Calculated properties

## Al2ZnY8 (space group P-1, No. 2), strontium substituting for yttrium (next to 2 Al, 10 Y and 1 Zn), 1 in 24
HSE12 results
DOS within ~0.4 eV of EF: 0.663 states/eV per atom

## In3GaZn8La3 (space group P1, No. 1), close pair
DFT (LDA) results
DOS within ~0.4 eV of EF: 0.412 states/eV per atom

## In2NiPt3La2 (space group P3m1, No. 156), (11-20) face, 9.1 Å film
optB88-vdW results
remark: doubtful: it includes the strain energy of another functional's geometry
surface energy per unit area: 1.20 J/m²

## VNaCs2O4 (space group P2_1/m, No. 11), (010) face, 9.2 Å film
vdW-DF-cx results
calculated lowest direct bandgap: 3.614 eV